Calculated properties

| Crystal | Symmetry | Theory | Result |
|---|---|---|---|
| BiIn4Mg3 | C2/m, No. 12 | r²SCAN | field gradient Vzz (Bi) -28.0 ×10²¹ V/m²; field gradient's asymmetry (Bi) 0.49; quadrupole coupling size (Bi) 285 MHz; highest NQR line (Bi) 46.6 MHz |
| ZrO5Se | C2/c, No. 15 | r²SCAN | hole mass (along c) 0.23 m_e |
| VMnTe4 | P2/m, No. 10 | r²SCAN+rVV10 | shear modulus 15.2 GPa; Young's modulus 39.4 GPa; Poisson ratio 0.30; density 6.38 g/cm³; hydrostatic bulk modulus 32.0 GPa; universal anisotropy index 1.3 |
| La2Pd4ZnSi3 | P-4m2 | r²SCAN | quadrupole coupling size (Zn) 11.9 MHz; highest NQR line (Zn) 3.56 MHz |
| Pd2RhY6 | Immm, No. 71 | r²SCAN | nearest neighbours (Pd–Pd) 2.55 Å; nearest neighbours (Y–Pd) 2.74 Å; nearest neighbours (Y–Rh) 2.90 Å |
| Ni2SrB2C | I4/mmm, No. 139 | r²SCAN | nearest neighbours (B–C) 1.47 Å; nearest neighbours (Ni–B) 2.12 Å; nearest neighbours (Sr–C) 2.64 Å |
| HfIn2I2Cl4 | C2/m, No. 12 | r²SCAN+rVV10 | electron mass (at 13° from the normal to the bc plane) 0.84 m_e; electron mass (at 13° from c) 0.91 m_e; electron mass (along b) 0.93 m_e |
| VZnBiO5 | P2_1/c, No. 14 | HSE06 | calculated least direct gap 4.31 eV; calculated band gap with spin-orbit coupling 4.10 eV; calculated least direct gap with spin-orbit coupling 4.16 eV |
| RbNb2PS10 | Pc | r²SCAN shifted to the HSE06 gap | refractive index at long wavelengths 2.36; electronic permittivity 5.57; refractive index at 589 nm 2.52; birefringence at long wavelengths 0.241; birefringence at 589 nm 0.361; onset of direct absorption at 1 per μm 2.54 eV |
| V2NbSe6 | C2/m, No. 12 | r²SCAN+rVV10 | states at the Fermi level 0.50 per eV per atom |
| Pt2RhY3 | Cmmm, No. 65 | r²SCAN | mean Bader basin volume (Y) 14.4 Å³; mean Bader basin volume (Rh) 25.7 Å³; mean Bader basin volume (Pt) 27.7 Å³ |
| Zr5Sc | P-62m, No. 189 | r²SCAN | field gradient Vzz (Sc) 2.17 ×10²¹ V/m²; field gradient's asymmetry (Sc) 0.00; quadrupole coupling size (Sc) 11.5 MHz; highest NQR line (Sc) 2.47 MHz |
| Fe4O5F3 | P-1, No. 2 | r²SCAN+U shifted to the HSE06 gap | refractive index at 589 nm (at 33° from a) 1.83; refractive index at 589 nm (at 26° from c) 2.19; refractive index at 589 nm (at 40° from b) 3.21 |
| C18H6Mg3O12 | R-3, No. 148 | r²SCAN+rVV10 | electron density of states mass 11 m_e; effective density of conduction states at 300 K 9.7e+20 per cm³; distance to the next conduction band 0.01 eV; hole mass 11 m_e; hole density of states mass 13 m_e; effective density of valence states at 300 K 1.1e+21 per cm³ |
| NaMn6P7O24 | P2_1/m, No. 11 | r²SCAN+U shifted to the HSE06 gap | refractive index at 589 nm (along b) 1.67; refractive index at 589 nm (at 39° from c) 1.68; refractive index at 589 nm (at 21° from a) 1.68 |
| CaNiSe2O8 | R-3, No. 148 | r²SCAN+U | other spins edge below the valence band top 0.21 eV; other spins edge above the conduction band bottom 0.07 eV |
| Cu5ZnO8 | F-43m | r²SCAN shifted to the HSE06 gap | direct absorption at 589 nm 0.00 per μm; efficiency of an ideal solar cell 0.5 μm thick by direct absorption 15.7 % |
| SnYLa2C | P4/mmm, No. 123 | r²SCAN | absorption of a small sphere in water (400 to 700 nm) 14 μm²/μm³; absorption of a small sphere in water (700 to 1350 nm) 7.1 μm²/μm³ |
| Zn7Co5La | Imm2, No. 44 | r²SCAN | mean Bader charge (La) 1.45 e; mean Bader charge (Co) -0.24 e; mean Bader charge (Zn) -0.03 e |
| MnYKSe3 | Cmcm, No. 63 | r²SCAN+rVV10 | net magnetic moment 0.00 μB per atom |
| Al2PbO5 | Cmcm, No. 63 | HSE06 | calculated least direct gap 3.28 eV; calculated band gap with spin-orbit coupling 2.95 eV; calculated least direct gap with spin-orbit coupling 3.30 eV |
| PuAgKCl5 | C2/c, No. 15 | r²SCAN+U | sizes of spin moments (with spin-orbit coupling, Pu) 4.56 μB; net spin moment (with spin-orbit coupling) 4.86 μB per formula unit |
| SnPd3Y4 | Pmm2, No. 25 | r²SCAN | colour CIELAB (L*) 75; colour CIELAB (a*) -1; colour CIELAB (b*) 5; colour CIELAB (C*) 5 |
| Ti4Mn3Au | P4/mmm | r²SCAN | magnetisation 0.16 T; spin polarisation at Fermi level -28 % |